Computed values

Formula & Symmetry & Case & Method & Result \\
\hline
YAG (YAG) & - & iron at the yttrium position ($\mathrm{Fe_{Y}}$) & DD-RSH-CAM & shortest Fe–O bond length, q = 0 2.08 Å; displacement of Fe from the lattice site in charge state 0 0.47 Å; shortest Fe–O bond length, q = -1 2.19 Å; displacement of Fe from the lattice site in charge state -1 0.23 Å \\
rhombohedral Pb$_2$ZrTiO$_6$ (PZT 50/50) & R3m & iron at the lead position ($\mathrm{Fe_{Pb}}$), on the 3a site with 9 O neighbours at a mean 2.77 Å & r2SCAN & shortest Fe–O bond length, q = +3 1.81 Å; displacement of Fe from the lattice site in charge state +3 1.69 Å; shortest Fe–O bond length, q = +2 1.81 Å; displacement of Fe from the lattice site in charge state +2 1.61 Å; shortest Fe–O bond length, q = +1 1.84 Å; displacement of Fe from the lattice site in charge state +1 1.43 Å \\